| Formula | Functional | Shortest bond from adsorbate C to surface Pt [Å] | C-C bond length within the adsorbate [Å] | C-H bond length within the adsorbate [Å] |
|---|---|---|---|---|
| CHC adsorbed on Pt(111) | rev-vdW-DF2 | 1.89 | 1.34 | 1.09 |